Calculated properties

YLa₃O₆ in Pm, #6, (001) plane strained biaxially by -1.5%, remaining dimensions unchanged by BLYP (remark: doubtful) → hole mass (harmonic mean over directions) 2.610 m_e
Mo₂S₃Se in P3m1, #156, +3.6% shear, axes [112̄0] and [0001] by LDA → hole mass (harmonic mean over directions) 0.783 m_e, energy relative to the unstrained cell 1.428 meV/atom, shear stress 0.695 GPa
Pt₃CaSrO₈ in R3m, #160 by PBE → hole mass (harmonic mean over directions) 2.754 m_e
MoWS₂Se₂ in Pm, #6 by GLLB-SC → hole mass (harmonic mean over directions) 0.780 m_e
tetragonal barium tetrafluorostannate, biaxially strained by -0.8% in the (001) plane by PBE+D3(BJ) (remark: doubtful) → hole mass (harmonic mean over directions) 2.124 m_e
ScBi2FeO6 in R3, +2% biaxial strain in the (0001) plane, other dimensions held by PBE+U → hole mass (harmonic mean over directions) 1.675 m_e, largest spin moment on one atom 4.236 μB
TiHfPb₂S₆ in Pmm2, #25 by r²SCAN (remark: doubtful) → hole mass (harmonic mean over directions) 0.593 m_e
CdZn₂Mg₃S₃Se₃ in P31m, #157, -2.4% uniaxial deformation along [0001] by PBEsol+U → hole mass (harmonic mean over directions) 0.375 m_e